1. a single Ru adatom at an A step (with a square microfacet), with Sb in every third site of its edge, of Ru(0001): transition-state theory on PBEsol (remark: the same calculation in r2SCAN+rVV10 missed its lab check on barriers; the adatom is metastable, as it's lower once it enters or rearranges the surface; functionals disagree on its spin; the added element's arrangement is assumed; the prefactor is assumed, and may be tenfold off) rate constant k(25 °C) per path for descent of the step by the exchange mechanism 130000 s⁻¹, rate constant k(100 °C) per path for descent of the step by the exchange mechanism 3.9e+06 s⁻¹, rate constant k(250 °C) per path for descent of the step by the exchange mechanism 1.9e+08 s⁻¹, rate constant k(400 °C) per path for descent of the step by the exchange mechanism 1.7e+09 s⁻¹
2. electron-attachment-induced PH3 loss from gas-phase Mo(CO)3(PH3) giving Mo(CO)3⁻: CCSD(T)//ωB97X-D3(BJ) (remark: not checked against measurements) 0 K thermochemical threshold energy -0.08 eV